DFT results

Formula, Symmetry, Case, Method, Remark, Result
TaAg5, C2/m, -, PBEsol, -, bulk elastic modulus 141 GPa
HfTiFe₃Sb₂, R3m, -, r2SCAN, -, E_onset (α = 10 μm⁻¹) 1.194 eV; R at 589 nm 51.98 %; n at 589 nm 4.721; n at 193 nm 2.056; optical constant k at λ = 193 nm 2.204
C₂₈H₃₂ZnO₉, C2, -, rVV10, doubtful: the cell isn't fully relaxed, softest optical mode frequency at q = 0 (negative if unstable) 28.95 cm-1
Ni₃AuSn₂Sb, Cm, biaxially strained by +1% in the (001) plane, HSE06, -, DOS within ~0.2 eV of EF 0.340 states/eV per atom